First-principles data

## Sn2Si4C5Ge (P3m1)
rev-vdW-DF2 results
density of states within about 0.4 eV of the Fermi level: 0.164 states/eV per atom

## ZnSnSSe (Amm2), at 6 GPa
r2SCAN results
volume: 20 Å³ per atom

## Nb<sub>2</sub>Se<sub>3</sub>Te (P3m1, No. 156), +2% biaxial strain in the (0001) plane
PBE+D3(BJ) results
strain normal to the (0001) plane: -1.063 %

## LaScInN<sub>3</sub> (Imm2, No. 44)
PBE results
volume: 15 Å³ per atom

## ZrAl3-type Pd<sub>3</sub>In (I4/mmm, No. 139)
PET-OMat-S (machine-learned potential) results
formation energy: -0.5 eV per atom

## NaCs2SbCl6 double perovskite
PBEsol results
lowest optical phonon at the zone centre (negative if imaginary): -27.33 cm⁻¹
mean electronic relative permittivity: 3.244
long-wavelength refractive index (mean over directions): 1.801
birefringence (extraordinary less ordinary index): 0.000

## GaScIn<sub>2</sub>N<sub>4</sub> (Cm, No. 8)
r2SCAN results
hole mass (harmonic mean over directions): 0.530 m_e

## CsKMnF4 (I4mm)
HSE06 results
calculated band gap: 4.3 eV